[r2SCAN] CsTl(BH4)2 [R-3m]: shear modulus = 6.7 GPa, Young's modulus = 17.4 GPa, Poisson ratio = 0.30, density = 3.48 g/cm³, hydrostatic bulk modulus = 14.7 GPa, universal anisotropy index = 2.5
[r2SCAN] Sc4As3 [I-43d]: plasma frequency = 1.50 eV, rms Fermi velocity = 1.65 ×10⁵ m/s, resistivity times mean free path = 40.7 ×10⁻¹⁶ Ω m², spin polarisation of current = 25 %
[r2SCAN] TlNa3F7 [Cm]: mean Bader basin volume (Na) = 8.2 Å³, mean Bader basin volume (Tl) = 14.8 Å³, mean Bader basin volume (F) = 15.6 Å³
[r2SCAN] AlCr8Ta3 [P3m1]: resistivity times mean free path along worst axis = 22.9 ×10⁻¹⁶ Ω m²
[r2SCAN] SnSrTeO6 [P312]: shear modulus = 48.0 GPa, Young's modulus = 124 GPa, Poisson ratio = 0.29, density = 5.43 g/cm³, hydrostatic bulk modulus = 88.4 GPa, universal anisotropy index = 1.0
[r2SCAN] Sn2PaNa3S6 [C2/m]: mean Bader charge (Na) = 0.87 e, mean Bader charge (Pa) = 2.31 e, mean Bader charge (Sn) = 1.11 e, mean Bader charge (S) = -1.19 e
[r²SCAN+rVV10] NaMn(SCN)3·3H2O [P-3]: mean Bader basin volume (Na) = 8.2 Å³, mean Bader basin volume (Mn) = 10.9 Å³, mean Bader basin volume (C) = 11.0 Å³, mean Bader basin volume (O) = 19.5 Å³, mean Bader basin volume (N) = 19.1 Å³, mean Bader basin volume (H) = 2.4 Å³
[HSE06] CoRb2Cl5 [P2/m]: sizes of the largest moments within atomic spheres (Co) = 2.06 μB
[r2SCAN] VLa2BaO5 [Immm]: Neel temperature = 66 K, mean field temperature = 343 K, Curie Weiss temperature = -413 K
[r2SCAN] Ir7NiFe4 [P-3m1]: nearest neighbours (Ni–Ir) = 2.60 Å, nearest neighbours (Fe–Ir) = 2.61 Å
[r2SCAN] CuNiMgY [F-43m]: states at the Fermi level = 0.65 per eV per atom
[r2SCAN] Zn4RhNi5 [P4/mmm]: site moments (Rh) = 0.87 μB